Simulation summary

## V2PtC (space group P63/mmc), (10-12) surface
DFT (r2SCAN) results
surface energy: 2.45 J m-2

## tantalum aluminum antimonide Ta6AlSb (space group Pm-3), (1 0 0)-oriented surface
DFT-PBEsol results
surface energy: 2.35 J m-2

## intermetallic Cu13Ga2 (0 0 1) surface (space group C2/m)
DFT (r2SCAN) results
surface energy: 1.56 J m-2

## intermetallic Y3Pd (0 2 1) surface (space group Pnma)
DFT (r2SCAN) results
surface energy: 1.13 J m-2